Computed values

Task: estimate the r2SCAN+D3(BJ) result for O [Cmme] (remark: doubtful).
Answer: mean atomic volume 11.8 Å³ per atom

Q: What does SevenNet-l3i5 (machine-learned potential) give for Ag$_{3}$F$_{7}$Ge [R3m] (uniaxially strained by -3% along [11-20])?
A: The mean atomic volume is 13.8 Å³ per atom.

Q: What does MACE-MPA-0 (machine-learned potential) give for ordered Ta$_{0.5}$Nb$_{0.5}$Mo$_{7}$ [Cmmm]?
A: The mean atomic volume is 16.0 Å³ per atom.

Q: What does r2SCAN give for Al$_{3}$PtRu$_{2}$ [P4/mmm] (at 20 gigapascals)?
A: The mean atomic volume is 12.5 Å³ per atom.